Calculated properties

formula; space group; theory; remark; result
Ti6CuGa5; Cmmm; DFT (r2SCAN); -; "NN Ti–Ga separation 2.71 angstrom; NN Cu–Ga separation 2.72 angstrom"
Mg5In3; Cmmm; DFT (r2SCAN); -; "elastic constant C11 68.9 GPa; elastic constant C12 34.8 GPa; elastic constant C13 36.0 GPa; elastic constant C22 76.3 GPa; elastic constant C23 24.9 GPa; elastic constant C33 76.1 GPa"
HfFeAl4; Pmma; DFT (r2SCAN); -; magnetic moment per atom 0.00 μ_B/atom
PtGeS3; C2/m; r2SCAN+rVV10; -; average electron effective mass 0.39 m0
SrCa4InAl5; P-6m2; DFT (r2SCAN); -; bulk modulus B0 42 GPa
LiInBr2; Pnma; r2SCAN+rVV10; -; "5s-projected electron count per In site in the occupied bands 1.9; VBM-referenced center of mass of the occupied In 5s partial DOS -2.46 eV; 5p-projected electron count per In site in the occupied bands 0.9; 4p-projected electron count per Br site in the occupied bands 5.5; VBM-referenced center of mass of the occupied Br 4p partial DOS -2.31 eV"
Rb2NaVI6; C2/m; r2SCAN+U+rVV10; -; formation energy from the elements -1.20 eV atom⁻¹
Ta5Nb2Co6; R-3m; DFT (r2SCAN); -; density of states at the Fermi level 0.99 per eV per atom
LiDySe2; R-3m; DFT (r2SCAN); -; "shear elastic modulus 27.3 GPa; E-modulus 68.1 GPa; lateral contraction ratio ν 0.25; theoretical density 5.89 g cm⁻³; K 43.8 GPa; elastic anisotropy (universal index) 0.64"
Cr2O2ClF; Pmm2; r2SCAN+U+rVV10; -; "average Bader charge of Cr 1.86 e; average Bader charge of O -1.22 e; average Bader charge of Cl -0.56 e; average Bader charge of F -0.72 e"
CoV2O6; Amm2; r2SCAN+U shifted to the HSE06 gap; -; "real part of the refractive index for E ∥ a at 589 nm 2.18; refractive index for 589 nm light polarised parallel to the b-axis 2.11; c-axis refractive index at 589 nm 2.20"
CaCuZn11; C2/m; DFT (r2SCAN); -; "reflectivity for light of wavelength 450 nm 72 %; reflectivity for light of wavelength 550 nm 71 %; reflectivity for light of wavelength 633 nm 71 %; reflectivity for light of wavelength 650 nm 71 %"
AgPd2AuO4; P2/m; DFT (r2SCAN); -; density of states at the Fermi level 0.069 per eV per atom
BaSi2P2; P42mc; r2SCAN+SOC; -; r2SCAN-calculated gap including spin-orbit effects 0.96 eV
V2Mo4Ga3C3; C2/c; DFT (r2SCAN); -; "ħω_p 3.69 eV; Fermi-surface rms average of vF 3.35 ×10⁵ m/s; electrical resistivity times electron MFP 13.4 ×10⁻¹⁶ Ω m²; lowest free-carrier plasma energy 2.03 eV; largest principal value of ωp 4.33 eV; ρ0λ along the best axis 10.0 ×10⁻¹⁶ Ω m²"
Co3NiSi8; Pm-3m; DFT (r2SCAN); metallic, and in good metals electrons carry most of the heat; "Wiedemann–Franz electronic thermal conductivity at 300 K 86 W/m·K; bulk-to-shear modulus ratio 2.26; longitudinal sound velocity vL 7.81 km/s; transverse elastic wave velocity vt 4.12 km/s; vm 4.61 km/s; θ_Debye 590 K; minimum lattice thermal conductivity κ_min 1.7 W/m·K"
Y6PtTe2; P-62m; r2SCAN+rVV10; -; "4d-projected electron count per Y site in the occupied bands 2.2; mean energy of the filled yttrium 4d states measured from the Fermi level -1.80 eV; 5d-projected electron count per Pt site in the occupied bands 8.9; mean energy of the filled platinum 5d states measured from the Fermi level -3.77 eV; 5s-projected electron count per Te site in the occupied bands 1.6; mean energy of the filled tellurium 5s states measured from the Fermi level -12.57 eV"
Y3Zn2In4; C2/m; DFT (r2SCAN); -; "5p-projected electron count per In site in the occupied bands 2.5; mean energy of the filled indium 5p states measured from the Fermi level -2.60 eV"
Cu2InVS4; Ama2; DFT (r2SCAN); -; "NN V–S separation 2.15 angstrom; NN Cu–S separation 2.28 angstrom; NN In–S separation 2.94 angstrom"
UTe2Cl2; C2/m; hybrid DFT (HSE06); -; calculated minimum direct band gap 0.72 eV
LaPdScS3; P21/m; DFT (r2SCAN); -; "elastic constant C11 104 GPa; elastic constant C12 54.3 GPa; elastic constant C13 78.2 GPa; elastic constant C22 166 GPa; elastic constant C23 65.7 GPa; elastic constant C33 98.7 GPa"
BaSr2ZrO5; Immm; DFT (r2SCAN); -; splitting of the top two valence bands 0.00 eV
Ba5Sr12Ca; Cmmm; DFT (r2SCAN); -; "elastic constant C44 2.8 GPa; elastic constant C55 11.4 GPa; elastic constant C66 12.4 GPa"
LaCuAu2; C2/c; DFT (r2SCAN); -; "CIE L* 75; CIELAB a* 2; b* (CIELAB color) 5; C*ab 5"